Simulation summary

* TiTa2Mo in F-43m: r²SCAN bulk modulus 191 GPa
* SrGdBi in P4/nmm: r²SCAN+rVV10 bulk modulus 39 GPa
* TaVI6 in P-31m: r²SCAN bulk modulus 8 GPa
* Th₂Au in I4/mcm: r²SCAN+rVV10 bulk modulus 88 GPa
* Li₂BaTe₂ in P3̄m1: r²SCAN bulk modulus 28 GPa
* ordered HgSn₀.₅Si₀.₅P₂ in I4̄: r²SCAN bulk modulus 74 GPa
* TiW₁₅Ru₄₈ in Fmm2: r²SCAN bulk modulus 329 GPa
* rhombohedral Bi in R-3m: r²SCAN bulk modulus 29 GPa; vs measured: bulk modulus = 31.6 GPa
* A15 V₃Pd: r²SCAN bulk modulus 181 GPa
* Pb3TiO5 in P4mm: r²SCAN bulk modulus 42 GPa
* Zn₂TeO₅ in C2/c: r²SCAN bulk modulus 152 GPa
* EuB2O4 in Pbcn: r²SCAN bulk modulus 77 GPa
* La2MgNiO6 in R-3: r²SCAN+rVV10 bulk modulus 174 GPa
* Nb₂Pt₃ in Immm: r²SCAN+rVV10 bulk modulus 261 GPa
* Y₄OsTe in Pnma: r²SCAN+rVV10 bulk modulus 62 GPa
* Ga₂Sn₂S₅ in Pna2₁: r²SCAN bulk modulus 27 GPa